Computed values

compound  space group  theory  result
LiWSbO6  Pna21  HSE  calculated least direct gap 4.17 eV
CuGa$_{3}$As$_{2}$Te$_{2}$  P$\bar{4}$m2, no. 115  HSE  calculated least direct gap 0.84 eV; calculated band gap with spin-orbit coupling 0.67 eV; density 5.59 g/cm³; energy above competing phases 17 meV/atom
Al2SeO6  Pnnm  HSE  calculated least direct gap 4.82 eV; calculated band gap with spin-orbit coupling 4.82 eV
AgCdInSe$_{3}$ (silver cadmium indium selenide)  Cc, no. 9  HSE  calculated least direct gap 0.91 eV; calculated band gap with spin-orbit coupling 0.86 eV